HSE06-D3(BJ)//r2SCAN+rVV10 gives the reaction O-H* + MoO2Cl2 → O-MoO2Cl* + HCl at a full inhibitor layer of butanethiol (bound by BuSH + OH* → C4H9S* + H2O; 3.8 per nm²), less one molecule per cell, on m-HfO₂(-111) with surface hydroxyls present as bridging OH (2.3 nm⁻²) and terminal OH (2.3 nm⁻²) (1.31 nm² supercell) (remark: not checked against measurements) an overall reaction energy, separated reactants to separated products of -0.18 eV.
r2SCAN+rVV10 predicts that the reaction Mo(PhEt)2 → Mo(PhEt)* + PhEt (Mo(PhEt)2 = bis(ethylbenzene)molybdenum) on H/O/TiN(111) with a full O layer on the next-layer N sites and an H:O ratio of 1:3, H sitting on O (1.62 nm² supercell) (remark: this method missed its lab check on barriers; from a constrained structure, not a true saddle; its electronic state is in doubt) has an energy barrier with respect to the adsorbed state of 3.04 eV and an apparent barrier (transition state vs. separated reactants) of 1.69 eV.